Computed values

| Compound | Symmetry | System | Method | Remark | ω_max(Γ) [cm⁻¹] |
|---|---|---|---|---|---|
| Sc2O2Te | P-3m1 | - | PBEsol | without LO-TO splitting | 467 |
| ordered BiSBr₀.₅I₀.₅ | #25 | - | r2SCAN+D4 | without LO-TO splitting | 220 |
| barium yttrium oxide Ba₂Y₂O₅ | #12 | -4.5% strain along the [100] axis, no transverse cell relaxation | r2SCAN | without LO-TO splitting | 540 |
| AlPS3Se | P1 | - | PBEsol | without LO-TO splitting | 533 |
| HfTa2 | P6/mmm | - | vdW-DF3-opt2 | without LO-TO splitting | 141 |
| BaO₃Se | #11 | - | r2SCAN | without LO-TO splitting | 805 |
| cesium rubidium cerium chloride CsRb₂CeCl₆ | #146 | - | r2SCAN | without LO-TO splitting | 244 |
| Heusler Co₂ScSn | - | +3% isotropic strain within the (001) plane | PBEsol | without LO-TO splitting | 278 |
| CaPd2AgZn2 | P-3m1 | - | r2SCAN | without LO-TO splitting | 203 |
| As₂B₃GaSb₂ | #8 | +2% strain along the [010] axis, no transverse cell relaxation | PBEsol | without LO-TO splitting | 619 |
| gallium tin antimonide GaSnSb | #164 | [1-100] axis strained uniaxially by +1.5% | PBEsol | without LO-TO splitting | 237 |
| CGeSi | #164 | - | HSE06 | without LO-TO splitting | 937 |